{"compound": "Ni3Al2", "space_group": "Fdd2", "method": "DFT-r2SCAN", "ΔEf [eV per atom]": -0.51}
{"compound": "WMo2ReS8 (tungsten molybdenum rhenium sulfide)", "space_group": "Cm", "system": "ultrathin sheet, 1-layer", "method": "optB88-vdW", "remark": "doubtful: it includes the strain energy of another functional's geometry", "ΔEf [eV per atom]": -0.82}
{"compound": "BaSi2 (barium silicide)", "space_group": "P6/mmm", "method": "OFR2", "remark": "doubtful: it includes the strain energy of another functional's geometry", "ΔEf [eV per atom]": -0.40, "measured": "BaSi2 (Pnma): formation enthalpy = -36.6 kcal/mol (298 K)"}
{"compound": "CoCl3 (cobalt chloride)", "space_group": "R-3", "system": "ultrathin sheet, 1-layer", "method": "DFT-HSE06", "remark": "doubtful: it includes the strain energy of another functional's geometry", "ΔEf [eV per atom]": -0.83}
{"compound": "RuCoCu intermetallic", "space_group": "P-3m1", "method": "DFT-PBEsol", "ΔEf [eV per atom]": 0.19}
{"compound": "Cd2Zn4STeSe4", "space_group": "Cm", "method": "DFT-PBEsol", "ΔEf [eV per atom]": -0.58}
{"compound": "ScPt4Au", "space_group": "F-43m", "method": "DFT-HSE06", "ΔEf [eV per atom]": -0.69}
{"compound": "ordered Ge0.5Si0.5C", "space_group": "Ama2", "method": "DFT-HSE06", "remark": "doubtful: it includes the strain energy of another functional's geometry", "ΔEf [eV per atom]": 0.93}
{"compound": "Sr2Bi2O5 (strontium bismuth oxide)", "space_group": "Pnma", "method": "MACE-MPA-0 (machine-learned potential)", "ΔEf [eV per atom]": -2.12}
{"compound": "ordered Zn0.2Hg0.8Se0.4Te0.6", "space_group": "Cm", "method": "MACE-MPA-0 (machine-learned potential)", "ΔEf [eV per atom]": -0.26}
{"compound": "ordered Sc0.4In0.4Ga0.2N", "space_group": "Immm", "method": "optB88-vdW", "remark": "doubtful: it includes the strain energy of another functional's geometry", "ΔEf [eV per atom]": -0.79}
{"compound": "Pt3Cu intermetallic", "space_group": "P4/mmm", "method": "PET-OMAD-S (machine-learned potential)", "ΔEf [eV per atom]": -0.07}